Na on Zr's site in amorphous ZrB2, mean over sites / DFT-r2SCAN (remark: not checked against measurements; a learned potential made the glass; sites were chosen for an easy hop of the host's atom) / E$_{bind}$ to an adjacent Zr vacancy (> 0 for attraction) 0.16 eV / activation barrier for a jump into an adjacent vacant Zr site 0.43 eV / ΔQ relative to Zr self-diffusion (ΔE$_{m}$ − E$_{b}$, vacancy mechanism, E$_{b}$ > 0 for attraction) -1.18 eV
Pd on Zr's site in amorphous Ru50Zr50, mean over sites / DFT-r2SCAN (remark: not checked against measurements; a learned potential made the glass; only 1 site gave a value; sites were chosen for an easy hop of the host's atom) / E$_{bind}$ to an adjacent Zr vacancy (> 0 for attraction) 0.00 eV
Hf-for-Zr substitution in amorphous Ru$_{50}$Zr$_{50}$, mean value over the sites sampled / PBEsol on r2SCAN geometries (remark: not checked against measurements; a learned potential made the glass; only 1 site gave a value; sites were chosen for an easy hop of the host's atom) / E$_{bind}$ to an adjacent Zr vacancy (> 0 for attraction) -0.05 eV / activation barrier for a jump into an adjacent vacant Zr site 0.37 eV